DFT results

half-Heusler TiPtGe (uniaxially strained by +1% along [001]) was studied in LDA, where its lowest ω<sub>opt</sub>(Γ) (< 0 if imaginary) equals 200.8 1/cm.

Measurements on KNa2Sb (Fm-3m) find a band gap of 1.0 eV. Within rSCAN, KNa<sub>2</sub>Sb in Fm-3m, no. 225 is found to have a calculated band gap of 1.32 eV.

Ti<sub>2</sub>ZnIn in P4/mmm, no. 123 was studied in r²SCAN, where its ΔE<sub>f</sub> equals -0.23 eV per atom.

NaTe in P6<sub>3</sub>/mmc, no. 194 was studied in PET-OMAD-S (machine-learned potential), where its volume equals 30.9 Å³ per atom.